Computed values

compound  space group  case  method  Seebeck coefficient at 600 K and a carrier concentration of 1e+18 cm⁻³ [μV K⁻¹]  Seebeck coefficient at 600 K and a carrier concentration of 1e+19 cm⁻³ [μV K⁻¹]  Seebeck coefficient at 600 K and a carrier concentration of 1e+20 cm⁻³ [μV K⁻¹]  Seebeck coefficient at 600 K and a carrier concentration of 1e+21 cm⁻³ [μV K⁻¹]
Ag₆SbAsS₆  R3, #146  valence-band holes  r2SCAN + SOC  519  323  144  36